Computed values

H2O adsorbed at the hydroxylated (111) facet of bixbyite-structured Y2O3 bearing 3.1 bridging OH groups per nm², associative (non-dissociative) adsorption at 0.52 nm⁻²; r2SCAN+rVV10 (remark: at best metastable, as a reacted form is lower in r2SCAN+rVV10; a bond of the surface opens); net Bader charge on the adsorbate -0.04 e; vacuum level shift on adsorption 0.05 eV
Ti(NMe2)4 adsorbed on Ru(0001), with a quarter layer of O in hcp hollows (2×2), coverage 0.99 per nm², intact; r2SCAN+rVV10; net Bader charge on the adsorbate 0.30 e; work function change on adsorption -2.08 eV
adsorbed CH3CHC(O)CHCHCHC on Rh(111); rev-vdW-DF2; net Bader charge on the adsorbate -0.71 e; work function change on adsorption (one adsorbate per 1.01 nm²) -0.79 eV; highest harmonic wavenumber of the adsorbate 3037 cm-1
H2O on bare TiN(111) (Ti termination), associative (non-dissociative) adsorption at 1.08 nm⁻²; r2SCAN+rVV10 (remark: the slab's magnetism is unchecked; the slab's magnetism is probably much exaggerated; at best metastable, as a reacted form is lower in r2SCAN+rVV10); net Bader charge on the adsorbate -0.08 e; work function change on adsorption -0.49 eV; magnitude of the adsorbate's Hirshfeld spin moment 0.12 μB
SiHCl3 adsorbed on fluorinated monoclinic ZrO2(-111), with 18.0 F per nm², coverage 0.75 per nm², intact; r2SCAN+rVV10 (remark: the surface is metastable, as it has a lower form); net Bader charge on the adsorbate 0.04 e; vacuum level shift on adsorption -0.12 eV
adsorbed CHNH on Al/Ir-terminated IrAl(110); rev-vdW-DF2; net Bader charge on the adsorbate -0.69 e; work function change on adsorption (one adsorbate per 1.02 nm²) -0.63 eV; highest harmonic wavenumber of the adsorbate 3343 cm-1
NH3 adsorbed on bare cubic TaN(100), distorted, coverage 0.65 per nm², intact; r2SCAN+rVV10 (remark: the thin slab distorts; the surface is metastable, as it has a lower form); net Bader charge on the adsorbate 0.06 e; work function change on adsorption -0.43 eV
NH on unpassivated, bare Cu(111), associative (non-dissociative) adsorption at 1.14 nm⁻²; r2SCAN+rVV10; net Bader charge on the adsorbate -0.79 e; work function change on adsorption -0.25 eV; magnitude of the adsorbate's Hirshfeld spin moment 0.00 μB
NH2 adsorbed on bare Ni(111), coverage 1.20 per nm², intact; r2SCAN+rVV10; net Bader charge on the adsorbate -0.40 e; work function change on adsorption -0.48 eV; magnitude of the adsorbate's Hirshfeld spin moment 0.06 μB
adsorbed CH2CH on Si-terminated C54-TiSi2(111); rev-vdW-DF2; net Bader charge on the adsorbate -1.40 e; work function change on adsorption (one adsorbate per 1.36 nm²) -0.18 eV; highest harmonic wavenumber of the adsorbate 3056 cm-1
atomic Cl adsorbed on α-cristobalite SiO2(101) with 4.9 F per nm², coverage of 0.61 nm⁻²; r2SCAN+rVV10; net Bader charge on the adsorbate -0.03 e; vacuum level shift on adsorption 0.02 eV; magnitude of the adsorbate's Hirshfeld spin moment 0.92 μB
O adatom on clean MgO(100), coverage of 0.71 nm⁻²; r2SCAN+rVV10; net Bader charge on the adsorbate -0.79 e; vacuum level shift on adsorption 0.26 eV; magnitude of the adsorbate's Hirshfeld spin moment 0.00 μB
CH2OH adsorbed on the NiSi (010) facet terminated by nickel and silicon (b axis shortest, c axis longest); rev-vdW-DF2; net Bader charge on the adsorbate -0.79 e; work function change on adsorption (one adsorbate per 1.16 nm²) -0.38 eV; highest harmonic wavenumber of the adsorbate 3025 cm-1
atomic Cl adsorbed on Co/Si-terminated CoSi(100) precovered with 15.4 Si per nm², 1.17 nm² cell; rev-vdW-DF2 (remark: the surface itself rearranges; the layer rearranges into a higher form than its reference, and a lower one may exist); net Bader charge on the adsorbate -0.74 e; work function change on adsorption 0.24 eV; highest harmonic wavenumber of the adsorbate 324 cm-1
Mo(N(CH3)2)4(NH3) adsorbed on Mo/N-terminated β-Mo2N(001); rev-vdW-DF2 (remark: some starts fell apart, so it may be short-lived); net Bader charge on the adsorbate -0.72 e; work function change on adsorption (one adsorbate per 1.62 nm²) -0.93 eV; highest harmonic wavenumber of the adsorbate 3443 cm-1
Ta(CO)4 adsorbed on the (110) facet of Al3Ta with Al as the terminating layer; rev-vdW-DF2; net Bader charge on the adsorbate -2.12 e; work function change on adsorption (one adsorbate per 1.4 nm²) 0.84 eV; highest harmonic wavenumber of the adsorbate 1957 cm-1